Calculated properties

TeZn, Al incorporated on the Zn sublattice (AlZn), charge state +1 by DFT-HSE06 → on-site force constant of Al (in any direction) 8.4 eV/Å²